DFT results

Within r2SCAN+D3(BJ), a sheet of Nb3TeI7 [P3m1] (1 layer) is found to have an average distance from each atom to its closest neighbor of 2.815 angstrom, a geometric thickness (center to center of the outermost atoms) of 3.939 angstrom and a lattice constant a of 7.675 angstrom. Within HSE06, Al-site Si (Si_Al) (next to 6 Ag and 4 Al) in Al5Ag7Y [C2] (1 in 10) is found to have a substitution energy of 0.78 eV.